Calculated properties

compound; case; method; remark; ¹⁷O NMR quadrupolar coupling parameter C_Q [MHz]
low-density amorphous structure of InGaZnO4 at 5.24 grams per cubic centimetre; "O atom (bonded to 1 In and 2 Ga; 3.94 Å from the defect) at an O vacancy (charge 0; the missing O was bonded to 1 In, 1 Ga and 1 Zn; nearest metals Ga at 1.5 Å, In at 1.9 Å, Zn at 3.0 Å, Zn at 3.4 Å and Zn at 3.7 Å)"; HSE06 on r2SCAN geometries; "such values missed their lab check; a learned potential made the glass"; 4.22